DFT results

Within LDA, trigonal TiCo2As2 [P-3m1, trigonal] (+1.5% axial strain along [1-100] at fixed cross-section) is found to have a calculated band gap of 0.00 eV. Within r²SCAN+D3(BJ), monoclinic C22H18B2 [P2_1/c, monoclinic] (remark: doubtful: the cell isn't fully relaxed) is found to have a calculated band gap of 2.27 eV.